Within r2SCAN meta-GGA, tetragonal NaCd2AlTe4 (space group #121) is found to have a G of 11 GPa and a Young modulus of 29 GPa.
Within r2SCAN meta-GGA, rhombohedral PtBe4Al (space group #166) is found to have a G of 125 GPa and a Young modulus of 298 GPa.
cubic double perovskite Sr2AlSbO6 was studied in r2SCAN meta-GGA, where its G equals 118 GPa and its Young modulus equals 290 GPa.
orthorhombic MgB2C2 (space group #64) was studied in r2SCAN meta-GGA, where its G equals 112 GPa and its Young modulus equals 274 GPa.
cubic IrPS (space group #198) was studied in r2SCAN meta-GGA, where its G equals 139 GPa and its Young modulus equals 341 GPa.
orthorhombic HgZn2S3 (space group #43) was studied in r2SCAN meta-GGA, where its G equals 27 GPa and its Young modulus equals 72 GPa.
rhombohedral iron trifluoride (space group #167) was studied in r2SCAN+U, where its G equals 37 GPa and its Young modulus equals 74 GPa.
Within r2SCAN+rVV10, monoclinic Pd5As2Se8 (space group #15) is found to have a G of 25 GPa and a Young modulus of 64 GPa.
monoclinic CuAlSi2As4 (space group #7) was studied in r2SCAN meta-GGA, where its G equals 50 GPa and its Young modulus equals 124 GPa.
monoclinic ordered In0.5Ga1.5O3 (space group #8) was studied in r2SCAN meta-GGA, where its G equals 56 GPa and its Young modulus equals 141 GPa.
Within r2SCAN+D4, tetragonal hafnium silicon telluride (space group #139) is found to have a G of 38 GPa and a Young modulus of 90 GPa.
TaVTc2 (space group Fm-3m) was studied in r2SCAN meta-GGA, where its G equals 128 GPa and its Young modulus equals 332 GPa.